Relaxed structures from a DFT study of one CO2 molecule in borosilicate glass with four B to 15 Si (modelled as Si30B8O72)

They can include metastable forms, forms that only their symmetry keeps from distorting, and reference structures, such as a clean host or a free molecule. Many lattices were held, and may come from another functional. Learned potentials proposed many of the starting structures, and made any amorphous part.

A cell of the film with one added CO2 (8 B, 1 C, 74 O and 30 Si atoms), relaxed in r2SCAN+rVV10:
113
Lattice="11.5515 0.1572 -0.0974 0.1577 11.8172 0.1142 -0.0971 0.1138 11.9483" pbc="T T T"
O 3.436 4.379 0.202
B 3.491 5.742 0.229
Si 1.049 6.835 0.334
Si 0.155 3.894 0.379
O 7.48 10.212 0.414
B 1.66 10.497 0.387
Si 8.807 11.118 0.427
O 0.344 10.78 0.588
O 6.955 4.676 0.678
O 8.308 0.791 0.874
O 2.53 6.468 0.891
O 4.992 9.655 0.947
O 2.367 9.78 1.31
O 0.171 7.545 1.5
O 9.835 10.426 1.475
B 11.162 10.713 1.62
O 0.255 3.85 1.993
Si 3.812 10.073 1.951
Si 6.807 4.226 2.218
O 3.899 11.677 2.232
Si 7.712 1.244 2.316
O 7.611 2.84 2.449
O 6.213 0.657 2.464
O 5.234 4.133 2.595
O 9.77 6.656 2.881
Si 11.274 7.256 2.906
O 0.184 10.664 2.944
O 7.506 5.335 3.138
Si 4.765 0.562 3.161
O 2.614 4.066 3.193
Si 1.034 4.361 3.327
O 8.7 0.627 3.43
O 4.003 9.298 3.364
O 0.764 5.958 3.506
O 4.163 1.975 3.6
Si 4.096 3.584 3.609
Si 8.867 5.751 3.871
O 11.269 8.495 3.93
Si 11.279 10.083 4.221
O 9.728 4.445 4.297
O 5.051 11.402 4.56
O 0.434 3.641 4.663
O 9.843 10.624 4.726
B 9.077 11.762 4.701
Si 4.446 9.912 4.808
O 4.4 4.098 5.097
B 10.77 4.11 5.126
O 8.465 6.563 5.209
O 0.813 10.259 5.442
O 5.604 9.016 5.477
O 8.368 0.415 5.743
O 3.14 10.007 5.753
B 2.005 10.775 5.818
O 1.883 0.246 6.173
O 6.391 5.268 6.276
O 10.602 4.09 6.48
Si 5.22 4.199 6.476
Si 7.645 6.228 6.567
O 5.89 2.783 6.879
Si 6.381 9 6.902
O 7.549 10.099 6.98
O 4.325 0.671 7.111
O 7.103 7.6 7.169
Si 2.745 0.942 7.349
Si 8.169 11.546 7.282
O 2.481 2.538 7.398
O 4.154 4.601 7.625
O 1.551 4.979 7.627
O 8.643 5.52 7.621
Si 10.168 5.01 7.738
Si 5.56 1.483 7.775
O 6.879 0.6 7.907
O 11.12 6.335 7.853
B 0.93 6.12 8.046
O 5.232 9.217 8.017
Si 2.73 3.984 8.086
O 9.444 11.543 8.27
O 1.655 7.162 8.537
O 2.312 0.271 8.752
O 10.327 4.173 9.107
O 1.141 9.746 9.077
O 5.09 1.888 9.264
O 5.386 7.011 9.441
O 9.095 8.594 9.366
Si 4.92 8.572 9.458
Si 9.797 0.333 9.567
O 11.406 0.333 9.575
Si 1.792 8.359 9.604
O 2.69 3.888 9.693
Si 1.415 11.224 9.713
O 9.333 1.857 9.777
O 3.359 8.673 9.816
C 8.7 7.796 10.122
Si 9.487 3.384 10.243
O 5.595 4.846 10.323
O 8.007 3.983 10.36
B 5.122 6.113 10.422
O 5.836 9.367 10.511
Si 5.032 1.565 10.846
O 8.315 6.997 10.885
O 9.319 11.295 10.891
O 1.075 7.932 11.003
Si 2.707 3.338 11.208
Si 6.659 4.031 11.218
O 2.126 11.01 11.162
O 5.49 11.851 11.315
O 3.557 1.981 11.363
O 6.12 2.537 11.55
O 4.347 6.54 11.484
O 1.2 3.05 11.692
O 10.211 3.576 11.685
O 0.246 5.551 11.821
Si 5.886 10.351 11.774

A cell of the film with one added CO2 (8 B, 1 C, 74 O and 30 Si atoms), relaxed in r2SCAN+rVV10:
113
Lattice="11.5515 0.1572 -0.0974 0.1577 11.8172 0.1142 -0.0971 0.1138 11.9483" pbc="T T T"
O 3.453 4.363 0.21
B 3.483 5.727 0.221
Si 1.054 6.826 0.335
Si 0.161 3.893 0.379
O 7.478 10.191 0.411
B 1.665 10.488 0.382
Si 8.809 11.086 0.42
O 0.343 10.75 0.569
O 6.913 4.716 0.668
O 8.306 0.766 0.855
O 2.53 6.442 0.903
O 4.997 9.678 0.967
O 2.378 9.79 1.315
O 0.18 7.53 1.505
O 9.839 10.411 1.478
B 11.168 10.691 1.609
O 0.251 3.863 1.993
Si 3.816 10.086 1.97
Si 6.801 4.23 2.203
Si 7.717 1.25 2.288
O 3.897 11.688 2.269
O 7.623 2.85 2.384
O 6.216 0.676 2.462
O 5.236 4.118 2.607
O 9.782 6.637 2.883
Si 11.283 7.249 2.913
O 0.205 10.645 2.924
O 7.51 5.328 3.129
Si 4.782 0.566 3.185
O 2.612 4.043 3.187
Si 1.037 4.357 3.329
O 8.708 0.664 3.415
O 4.013 9.301 3.377
O 0.774 5.953 3.522
Si 4.095 3.582 3.624
O 4.184 1.972 3.653
Si 8.871 5.736 3.867
O 11.265 8.495 3.927
Si 11.299 10.083 4.212
O 9.721 4.425 4.299
O 5.096 11.392 4.57
O 0.432 3.623 4.654
O 9.875 10.668 4.698
B 9.106 11.797 4.68
Si 4.479 9.905 4.818
O 4.377 4.133 5.103
B 10.765 4.072 5.119
O 8.458 6.548 5.199
O 0.86 10.254 5.408
O 5.643 9.003 5.476
O 8.407 0.451 5.731
O 3.181 10.011 5.774
B 2.039 10.774 5.807
O 1.907 0.248 6.158
O 6.33 5.352 6.291
O 10.596 4.016 6.472
Si 5.193 4.245 6.483
Si 7.644 6.234 6.563
O 5.883 2.836 6.883
Si 6.422 9.012 6.901
O 10.308 8.858 6.957
O 7.557 10.147 6.984
O 4.339 0.697 7.114
O 7.205 7.642 7.179
Si 2.753 0.941 7.347
Si 8.184 11.597 7.266
O 2.476 2.534 7.41
O 4.126 4.62 7.639
O 1.534 4.968 7.642
O 8.616 5.444 7.581
Si 10.14 4.939 7.72
Si 5.568 1.526 7.77
O 11.078 6.271 7.831
O 6.904 0.665 7.883
B 0.887 6.097 8.041
O 5.266 9.217 8.007
Si 2.715 3.98 8.101
C 10.016 8.72 8.079
O 9.447 11.562 8.274
O 1.566 7.173 8.522
O 2.309 0.252 8.739
O 10.309 4.114 9.093
O 1.102 9.747 9.092
O 9.719 8.59 9.202
O 5.105 1.904 9.268
O 5.382 7.008 9.418
Si 4.918 8.57 9.437
Si 9.792 0.335 9.586
O 11.403 0.356 9.58
Si 1.774 8.355 9.593
O 2.681 3.881 9.707
O 3.345 8.666 9.739
Si 1.406 11.227 9.715
O 9.287 1.841 9.827
Si 9.473 3.374 10.26
O 5.581 4.842 10.302
O 8.011 4.021 10.385
B 5.097 6.108 10.389
O 5.788 9.369 10.519
Si 5.044 1.568 10.847
O 9.328 11.26 10.886
O 1.11 7.93 11.014
Si 2.711 3.326 11.219
Si 6.643 4.047 11.215
O 2.131 11.006 11.156
O 5.512 11.858 11.314
O 3.564 1.97 11.362
O 4.304 6.535 11.438
O 6.123 2.549 11.554
O 1.207 3.039 11.71
O 10.216 3.573 11.689
O 0.257 5.544 11.807
Si 5.883 10.351 11.777

A cell of the film with one added CO2 (8 B, 1 C, 74 O and 30 Si atoms), relaxed in r2SCAN+rVV10:
113
Lattice="11.5515 0.1572 -0.0974 0.1577 11.8172 0.1142 -0.0971 0.1138 11.9483" pbc="T T T"
O 3.392 4.414 0.21
B 3.489 5.773 0.257
Si 1.043 6.85 0.349
Si 0.151 3.894 0.383
O 7.437 10.315 0.364
B 1.651 10.486 0.382
Si 8.806 11.147 0.388
O 0.321 10.72 0.561
O 7.009 4.603 0.693
O 8.367 0.822 0.867
O 2.533 6.516 0.904
O 7.348 7.484 0.91
O 4.989 9.674 0.921
O 2.367 9.793 1.316
O 9.797 10.384 1.425
O 0.17 7.555 1.523
B 11.128 10.653 1.587
C 7.352 8.071 1.919
Si 3.819 10.08 1.944
O 0.252 3.82 1.997
Si 6.835 4.19 2.236
O 3.906 11.681 2.242
Si 7.74 1.222 2.312
O 6.23 0.651 2.407
O 7.638 2.813 2.511
O 5.254 4.118 2.591
O 9.789 6.623 2.889
Si 11.292 7.233 2.924
O 7.354 8.651 2.935
O 0.14 10.604 2.913
O 7.526 5.319 3.146
Si 4.804 0.552 3.15
O 2.624 4.022 3.165
Si 1.047 4.329 3.321
O 4.034 9.291 3.346
O 8.708 0.555 3.413
O 0.785 5.928 3.499
O 4.215 1.961 3.62
Si 4.11 3.569 3.601
Si 8.891 5.718 3.888
O 11.28 8.457 3.966
Si 11.285 10.053 4.218
O 9.749 4.41 4.304
O 5.125 11.38 4.535
O 0.457 3.613 4.663
B 9.072 11.712 4.699
Si 4.489 9.904 4.79
O 9.861 10.593 4.76
O 4.38 4.12 5.081
B 10.793 4.072 5.132
O 8.493 6.537 5.217
O 0.852 10.262 5.395
O 5.62 8.993 5.481
O 8.333 0.38 5.72
O 3.178 10.039 5.724
B 2.033 10.788 5.791
O 1.885 0.251 6.171
O 6.362 5.31 6.254
O 10.624 4.043 6.484
Si 5.206 4.227 6.457
Si 7.652 6.216 6.566
O 5.892 2.813 6.846
Si 6.38 8.975 6.912
O 7.513 10.106 7.043
O 4.329 0.696 7.085
O 7.157 7.602 7.177
Si 2.748 0.951 7.345
Si 8.149 11.557 7.282
O 2.47 2.545 7.41
O 4.144 4.612 7.613
O 1.542 4.993 7.601
O 8.626 5.444 7.593
Si 5.557 1.519 7.747
Si 10.166 4.988 7.72
O 11.095 6.332 7.793
O 6.882 0.646 7.901
B 0.904 6.126 8.016
O 5.197 9.144 7.999
Si 2.718 4.002 8.077
O 9.442 11.562 8.249
O 1.609 7.169 8.533
O 2.332 0.266 8.748
O 10.351 4.187 9.108
O 1.147 9.751 9.084
O 5.066 1.938 9.227
O 11.416 0.349 9.547
Si 9.807 0.356 9.54
O 5.396 6.984 9.48
Si 4.91 8.538 9.46
Si 1.776 8.351 9.608
O 2.674 3.937 9.686
Si 1.424 11.232 9.71
O 9.341 1.877 9.761
O 3.348 8.626 9.826
Si 9.496 3.403 10.233
O 8.016 4.013 10.34
O 5.58 4.825 10.377
B 5.134 6.104 10.475
O 5.812 9.386 10.479
Si 5.012 1.589 10.803
O 9.326 11.31 10.856
O 1.058 7.937 11.01
Si 2.691 3.379 11.197
Si 6.678 4.002 11.219
O 2.121 11.026 11.167
O 5.404 11.861 11.24
O 3.558 2.035 11.347
O 6.153 2.496 11.51
O 4.383 6.55 11.547
O 1.187 3.057 11.673
O 10.202 3.591 11.684
Si 5.846 10.388 11.721
O 0.252 5.557 11.854

A cell of the film with one added CO2 (8 B, 1 C, 74 O and 30 Si atoms), relaxed in r2SCAN+rVV10:
113
Lattice="11.5515 0.1572 -0.0974 0.1577 11.8172 0.1142 -0.0971 0.1138 11.9483" pbc="T T T"
O 3.362 4.401 0.249
B 3.43 5.764 0.267
Si 0.12 3.948 0.383
Si 1.012 6.889 0.376
O 7.438 10.234 0.439
B 1.621 10.467 0.403
Si 8.768 11.136 0.453
O 0.316 10.784 0.615
O 6.922 4.713 0.675
O 8.272 0.81 0.905
O 2.487 6.501 0.944
O 4.95 9.584 0.895
O 2.321 9.722 1.314
O 0.117 7.609 1.518
O 9.799 10.455 1.506
B 11.127 10.743 1.646
Si 3.787 10.031 1.906
O 0.26 3.883 1.996
O 3.861 11.644 2.109
Si 6.757 4.269 2.218
Si 7.64 1.268 2.33
O 6.143 0.672 2.44
O 7.527 2.866 2.454
O 5.184 4.227 2.595
O 9.706 6.696 2.868
Si 11.198 7.318 2.911
Si 4.654 0.602 3.048
O 0.141 10.723 2.973
O 7.468 5.368 3.135
O 3.997 2.025 3.332
O 2.588 4.218 3.267
Si 0.995 4.43 3.34
O 4.015 9.325 3.348
O 8.592 0.672 3.485
O 0.692 6.021 3.503
Si 4.05 3.614 3.572
Si 8.824 5.784 3.869
O 11.167 8.559 3.928
Si 11.217 10.139 4.243
O 9.691 4.482 4.292
O 4.871 11.532 4.515
O 0.399 3.706 4.675
B 8.987 11.797 4.747
Si 4.414 9.998 4.78
O 9.79 10.687 4.761
O 4.44 3.881 5.101
B 10.729 4.161 5.133
O 8.425 6.596 5.204
O 3.704 6.828 5.193
C 2.621 7.088 5.546
O 5.641 9.211 5.457
O 0.76 10.298 5.463
O 3.091 9.988 5.715
O 8.26 0.411 5.797
B 1.971 10.782 5.821
O 1.539 7.344 5.901
O 1.888 0.244 6.188
O 6.372 5.232 6.231
O 10.555 4.142 6.484
Si 5.219 4.152 6.478
Si 7.589 6.235 6.547
Si 6.338 9.035 6.907
O 5.922 2.789 6.994
O 4.321 0.683 7.14
O 6.989 7.594 7.116
O 7.551 10.07 7.119
Si 2.736 0.936 7.375
O 2.454 2.527 7.439
Si 8.133 11.547 7.356
O 4.113 4.604 7.574
O 8.597 5.566 7.614
O 1.513 4.966 7.67
Si 5.543 1.48 7.848
Si 10.12 5.055 7.75
O 11.097 6.358 7.892
O 6.846 0.578 8.014
O 5.145 9.202 7.987
Si 2.713 3.983 8.102
B 0.903 6.111 8.108
O 9.437 11.575 8.305
O 1.65 7.098 8.68
O 2.298 0.248 8.769
O 10.265 4.199 9.11
O 1.113 9.734 9.083
O 5.023 1.88 9.32
O 5.351 7.032 9.474
Si 4.891 8.595 9.458
O 11.392 0.335 9.605
Si 9.784 0.357 9.608
O 2.723 3.906 9.711
Si 1.774 8.367 9.658
Si 1.393 11.211 9.729
O 9.328 1.881 9.834
O 3.339 8.703 9.848
Si 9.445 3.421 10.263
O 5.531 4.858 10.344
O 7.952 4.001 10.367
B 5.058 6.128 10.442
O 5.829 9.434 10.458
Si 4.973 1.575 10.903
O 9.289 11.311 10.918
O 1.059 8.009 11.071
Si 2.666 3.366 11.227
Si 6.605 4.046 11.229
O 2.094 10.986 11.182
O 3.502 2.004 11.421
O 5.433 11.867 11.379
O 4.274 6.552 11.496
O 6.069 2.557 11.585
O 1.137 3.1 11.653
O 10.158 3.653 11.706
O 0.212 5.61 11.846
Si 5.855 10.354 11.769

A cell of the film with one added CO2 (8 B, 1 C, 74 O and 30 Si atoms), relaxed in r2SCAN+rVV10:
113
Lattice="11.5515 0.1572 -0.0974 0.1577 11.8172 0.1142 -0.0971 0.1138 11.9483" pbc="T T T"
O 3.512 4.315 0.22
B 3.518 5.68 0.217
Si 1.103 6.811 0.342
B 1.668 10.466 0.316
Si 0.204 3.906 0.378
Si 8.803 11.075 0.405
O 7.473 10.181 0.476
O 0.346 10.752 0.486
O 6.93 4.741 0.639
O 8.325 0.768 0.821
O 2.566 6.386 0.915
O 4.958 9.635 0.859
O 2.359 9.799 1.286
O 9.862 10.423 1.445
O 0.199 7.514 1.481
B 11.182 10.752 1.535
Si 3.819 10.082 1.895
O 0.316 3.932 1.994
Si 7.72 1.279 2.241
Si 6.831 4.262 2.179
O 3.924 11.685 2.175
O 7.653 2.88 2.324
O 6.215 0.718 2.405
O 5.272 4.148 2.594
O 0.212 10.8 2.844
O 9.802 6.672 2.9
Si 11.296 7.295 2.895
Si 4.774 0.586 3.109
O 7.549 5.347 3.116
O 2.662 4.137 3.22
Si 1.082 4.432 3.344
O 4.039 9.304 3.301
O 8.678 0.722 3.405
O 0.791 6.025 3.546
O 4.154 1.991 3.557
Si 4.133 3.604 3.609
O 11.256 8.618 3.809
Si 8.905 5.742 3.87
Si 11.287 10.206 4.1
O 9.764 4.431 4.282
O 5.075 11.414 4.5
O 9.857 10.716 4.632
O 0.483 3.696 4.67
Si 4.468 9.922 4.746
B 9.076 11.837 4.657
O 4.477 4.087 5.098
B 10.814 4.152 5.127
O 8.52 6.535 5.222
O 0.822 10.378 5.325
O 5.611 9.022 5.435
O 8.384 0.451 5.724
O 3.139 10.021 5.661
B 2.039 10.835 5.706
O 1.963 0.302 6.059
O 6.478 5.221 6.319
O 0.866 7.674 6.314
Si 5.285 4.173 6.486
O 10.648 4.176 6.478
Si 7.706 6.224 6.591
C 11.409 8.318 6.559
O 5.922 2.737 6.871
O 10.399 8.804 6.879
Si 6.402 9.002 6.851
O 7.564 10.108 6.908
O 4.378 0.603 7.119
O 7.125 7.606 7.125
Si 8.192 11.543 7.246
Si 2.796 0.899 7.305
O 2.572 2.492 7.412
O 4.217 4.574 7.635
O 1.602 4.896 7.655
O 8.719 5.576 7.667
Si 5.594 1.447 7.778
Si 10.215 4.992 7.805
O 6.919 0.577 7.919
O 5.268 9.219 7.982
Si 2.808 3.933 8.106
O 11.218 6.248 8.103
B 1.033 6.003 8.205
O 9.459 11.52 8.241
O 2.286 0.168 8.648
O 1.815 6.963 8.775
O 1.181 9.614 9.026
O 10.324 4.028 9.087
O 5.119 1.871 9.261
O 5.425 7.006 9.411
Si 4.993 8.575 9.43
Si 9.798 0.254 9.565
Si 1.42 11.117 9.637
O 11.563 12.027 9.648
O 2.76 3.836 9.712
Si 1.898 8.298 9.667
O 3.444 8.709 9.823
O 9.359 1.768 9.879
Si 9.512 3.312 10.282
O 5.63 4.835 10.269
O 8.045 3.95 10.396
B 5.124 6.091 10.365
O 5.928 9.364 10.47
Si 5.066 1.545 10.842
O 9.284 11.184 10.85
O 1.181 7.984 11.087
O 2.147 10.939 11.085
Si 2.753 3.289 11.227
Si 6.667 4.034 11.205
O 5.563 11.839 11.291
O 3.58 1.915 11.366
O 4.308 6.497 11.405
O 6.12 2.549 11.556
O 1.242 3.037 11.715
O 10.258 3.569 11.705
Si 5.916 10.328 11.747
O 0.301 5.546 11.765

A cell of the film with one added CO2 (8 B, 1 C, 74 O and 30 Si atoms), relaxed in r2SCAN+rVV10:
113
Lattice="11.9836 0.0909 0.2505 0.0905 11.5842 0.0179 0.25 0.0179 11.8101" pbc="T T T"
Si 0.647 1.626 0.216
O 10.348 5.927 0.226
Si 3.203 8.2 0.156
Si 0.983 10.229 0.172
Si 10.067 10.148 0.282
O 11.023 1.849 0.402
O 6.662 7.901 0.533
O 8.891 2.78 0.564
O 1.08 0.15 0.712
O 2.234 9.374 0.686
O 11.521 9.747 0.919
B 10.051 2.395 1.183
O 1.275 2.74 1.182
Si 8.098 8.137 1.195
O 9.289 11.131 1.329
O 3.466 7.176 1.385
B 9.887 6.097 1.49
O 8.709 6.751 1.751
O 7.929 9.158 2.442
O 10.273 2.583 2.506
O 3.526 2.931 2.493
O 10.609 5.557 2.492
Si 1.909 3.001 2.629
Si 8.705 10.548 2.746
Si 3.606 7.394 2.986
O 5.878 3.923 3.054
O 1.481 4.498 3.091
O 3.346 8.946 3.333
O 5.436 1.321 3.382
Si 4.804 2.785 3.46
O 5.088 6.977 3.503
O 7.701 11.568 3.456
O 1.403 1.912 3.703
O 8.066 3.338 3.712
B 7.064 4.252 3.667
O 2.474 6.543 3.748
O 9.94 10.245 3.714
Si 9.645 3.063 3.915
B 10.705 5.542 3.852
B 2.102 5.271 4.036
O 0.305 11.171 3.978
O 5.378 10.402 4.116
Si 6.194 0.155 4.179
O 7.176 5.475 4.268
O 2.938 11.368 4.282
Si 3.83 10.027 4.412
Si 1.423 0.514 4.49
O 10.392 4.382 4.507
O 11.166 6.637 4.52
Si 5.924 6.4 4.766
O 9.905 1.833 4.904
Si 11.006 10.528 4.875
O 4.374 3.027 5.001
O 2.411 4.74 5.26
O 11.481 9.104 5.474
O 4.921 5.528 5.687
O 6.548 7.579 5.665
Si 10.782 7.662 5.703
O 9.176 7.847 5.686
O 6.433 0.484 5.76
Si 3.863 4.314 5.836
O 3.699 9.391 5.9
O 1.183 0.771 6.061
B 9.816 1.126 6.062
O 10.333 11.409 6.078
Si 7.809 8.214 6.447
O 7.606 9.814 6.493
Si 6.724 11.051 7.043
O 11.317 7.097 7.112
O 9.319 1.715 7.184
O 3.74 3.859 7.35
Si 3.867 9.846 7.45
Si 1.464 0.444 7.61
O 5.32 10.531 7.644
O 2.717 10.922 7.79
O 7.929 7.677 7.961
O 7.408 0.241 8.214
O 7.163 2.866 8.23
O 1.928 1.849 8.252
O 1.52 7.247 8.335
Si 8.225 1.632 8.359
O 3.762 8.568 8.426
O 12.171 11.545 8.55
Si 11.902 7.47 8.563
O 6.868 5.433 8.74
Si 3.711 4.35 8.876
O 3.727 5.956 8.895
O 11.499 8.993 8.944
Si 2.938 7.345 9.089
Si 7.486 6.835 9.248
Si 6.603 3.944 9.31
B 1.909 2.457 9.469
O 2.432 3.713 9.631
O 5.033 3.769 9.603
O 11.305 6.392 9.597
Si 11.849 10.407 9.646
O 8.934 1.784 9.818
O 6.364 7.69 10.043
O 9.945 4.192 10.226
O 8.746 6.556 10.216
O 1.182 10.183 10.352
O 1.371 1.793 10.51
Si 10.14 5.781 10.504
O 4.323 0.216 10.614
O 10.596 10.797 10.622
O 7.396 3.713 10.706
O 2.749 7.522 10.69
Si 8.894 3.083 10.799
C 5.496 11.529 10.979
B 6.08 8.139 11.295
O 6.583 11.272 11.328
O 4.893 8.799 11.504
O 9.4 8.833 11.957

A cell of the film with one added CO2 (8 B, 1 C, 74 O and 30 Si atoms), relaxed in r2SCAN+rVV10:
113
Lattice="11.9836 0.0909 0.2505 0.0905 11.5842 0.0179 0.25 0.0179 11.8101" pbc="T T T"
Si 0.656 1.612 0.23
Si 3.22 8.194 0.174
Si 0.981 10.208 0.189
Si 10.069 10.118 0.283
O 11.033 1.842 0.385
O 6.676 7.863 0.543
O 8.892 2.754 0.566
O 1.072 0.132 0.728
O 2.238 9.361 0.698
O 11.519 9.722 0.93
B 10.059 2.375 1.174
O 1.269 2.722 1.208
Si 8.113 8.097 1.196
O 9.276 11.102 1.319
O 3.47 7.165 1.402
B 9.938 6.097 1.462
O 8.743 6.713 1.739
O 7.952 9.115 2.449
O 10.286 2.555 2.498
O 3.528 2.915 2.508
O 10.682 5.571 2.457
Si 1.913 2.998 2.649
Si 8.704 10.52 2.743
Si 3.609 7.389 3.001
O 5.879 3.91 3.062
O 1.494 4.501 3.099
O 3.35 8.943 3.337
O 5.444 1.308 3.398
O 7.693 11.537 3.443
Si 4.808 2.77 3.472
O 5.09 6.971 3.521
O 1.406 1.926 3.738
O 8.081 3.339 3.685
B 7.07 4.246 3.657
O 9.947 10.246 3.708
B 10.742 5.552 3.818
O 2.475 6.547 3.769
Si 9.657 3.064 3.895
B 2.113 5.27 4.049
O 0.302 11.189 3.976
O 5.376 10.391 4.149
Si 6.2 0.14 4.19
O 7.185 5.468 4.256
O 2.937 11.367 4.278
Si 3.822 10.023 4.422
Si 1.427 0.516 4.503
O 10.415 4.389 4.461
O 11.181 6.642 4.505
Si 5.935 6.386 4.773
O 9.914 1.867 4.924
Si 11.007 10.54 4.87
O 4.38 3.011 5.015
O 2.426 4.734 5.269
O 11.487 9.118 5.465
O 4.94 5.508 5.697
O 6.566 7.561 5.671
Si 10.804 7.669 5.691
O 9.199 7.834 5.704
O 6.472 0.471 5.764
Si 3.874 4.301 5.848
O 3.665 9.385 5.906
O 1.192 0.743 6.078
B 9.809 1.135 6.064
O 10.322 11.419 6.068
Si 7.825 8.19 6.46
O 7.624 9.79 6.499
Si 6.74 11.027 7.043
O 11.39 7.105 7.079
O 9.305 1.714 7.19
O 11.643 3.831 7.308
C 10.581 4.314 7.299
O 9.515 4.8 7.306
O 3.748 3.848 7.362
Si 3.868 9.834 7.454
Si 1.471 0.431 7.628
O 5.323 10.517 7.615
O 2.727 10.911 7.824
O 7.933 7.655 7.973
O 7.423 0.207 8.222
O 7.133 2.833 8.244
O 1.938 1.834 8.269
Si 8.208 1.613 8.367
O 1.536 7.237 8.364
O 3.777 8.556 8.43
Si 11.923 7.461 8.555
O 12.175 11.53 8.564
O 6.833 5.415 8.748
Si 3.709 4.341 8.888
O 3.742 5.946 8.908
O 11.505 8.975 8.952
Si 2.96 7.336 9.106
Si 6.588 3.924 9.319
Si 7.479 6.805 9.251
B 1.913 2.453 9.479
O 11.286 6.356 9.535
O 2.416 3.717 9.632
O 5.02 3.747 9.626
Si 11.854 10.39 9.655
O 8.934 1.774 9.816
O 6.368 7.669 10.054
O 9.97 4.166 10.25
O 8.739 6.516 10.22
O 1.183 10.166 10.368
O 1.415 1.776 10.534
Si 10.146 5.766 10.489
O 10.598 10.776 10.628
O 7.406 3.711 10.705
O 2.771 7.517 10.704
Si 8.896 3.069 10.802
B 6.086 8.115 11.307
O 4.913 8.787 11.53
O 10.644 5.969 12.004
O 9.403 8.804 11.952

A cell of the film with one added CO2 (8 B, 1 C, 74 O and 30 Si atoms), relaxed in r2SCAN+rVV10:
113
Lattice="11.9836 0.0909 0.2505 0.0905 11.5842 0.0179 0.25 0.0179 11.8101" pbc="T T T"
Si 0.64 1.609 0.24
O 4.823 2.279 0.208
C 4.676 3.438 0.242
O 10.341 5.903 0.239
Si 3.212 8.24 0.152
Si 0.961 10.206 0.204
O 4.523 4.596 0.28
Si 10.067 10.096 0.268
O 11.031 1.941 0.362
O 8.866 2.795 0.54
O 6.633 7.916 0.528
O 2.249 9.407 0.714
O 0.963 0.123 0.778
O 11.51 9.66 0.907
B 10.032 2.417 1.157
O 1.318 2.695 1.202
Si 8.075 8.115 1.183
O 9.3 11.097 1.307
O 3.508 7.229 1.379
B 9.848 6.063 1.493
O 8.666 6.716 1.729
O 7.944 9.134 2.438
O 10.229 2.542 2.491
O 10.54 5.511 2.51
Si 1.852 3.003 2.679
O 3.472 2.964 2.656
Si 8.712 10.531 2.732
O 1.378 4.517 3.036
Si 3.595 7.417 2.982
O 5.841 3.91 3.115
O 5.415 1.32 3.44
O 3.335 8.963 3.353
O 7.692 11.554 3.418
O 5.054 6.975 3.549
Si 4.781 2.775 3.571
O 1.323 1.921 3.749
O 8.044 3.331 3.727
B 7.038 4.242 3.708
O 2.412 6.566 3.662
O 9.953 10.243 3.699
Si 9.617 3.011 3.911
B 2.05 5.294 3.945
B 10.688 5.476 3.864
O 0.345 11.124 3.994
O 5.387 10.391 4.135
Si 6.206 0.143 4.184
O 7.146 5.463 4.311
O 2.961 11.407 4.272
Si 3.829 10.048 4.421
Si 1.428 0.509 4.511
O 10.395 4.307 4.513
O 11.172 6.558 4.537
Si 5.9 6.402 4.806
O 9.858 1.758 4.878
Si 11.032 10.479 4.857
O 4.403 3.024 5.126
O 2.408 4.733 5.135
O 11.492 9.042 5.431
O 4.889 5.549 5.742
O 6.549 7.574 5.699
Si 10.793 7.608 5.7
O 9.186 7.797 5.679
O 6.477 0.473 5.757
Si 3.806 4.351 5.84
O 3.673 9.423 5.91
O 1.221 0.75 6.09
B 9.861 1.069 6.052
O 10.383 11.356 6.071
Si 7.833 8.206 6.448
O 7.655 9.809 6.462
Si 6.767 11.034 7.034
O 11.333 7.077 7.12
O 9.445 1.664 7.201
O 3.48 3.99 7.344
Si 3.894 9.842 7.464
Si 1.502 0.442 7.643
O 5.366 10.495 7.626
O 2.773 10.938 7.849
O 7.972 7.716 7.976
O 7.3 2.879 8.121
O 7.465 0.232 8.191
Si 8.305 1.61 8.331
O 1.956 1.851 8.291
O 1.557 7.174 8.328
O 3.771 8.546 8.416
Si 11.941 7.443 8.565
O 12.206 11.537 8.569
O 6.919 5.448 8.654
Si 3.706 4.356 8.882
O 11.576 8.977 8.94
O 3.774 5.952 9.033
Si 2.954 7.338 9.119
Si 6.673 3.94 9.173
Si 7.511 6.836 9.232
O 5.1 3.697 9.36
B 1.974 2.414 9.53
O 11.327 6.394 9.617
O 2.533 3.648 9.746
Si 11.884 10.392 9.655
O 8.96 1.769 9.812
O 6.373 7.658 10.032
O 9.964 4.187 10.209
O 8.758 6.54 10.213
O 1.2 10.195 10.384
Si 10.153 5.773 10.508
O 1.447 1.712 10.555
O 7.404 3.718 10.61
O 10.609 10.757 10.616
O 2.704 7.581 10.702
Si 8.899 3.085 10.765
B 6.066 8.135 11.269
O 4.89 8.814 11.443
O 9.376 8.8 11.936
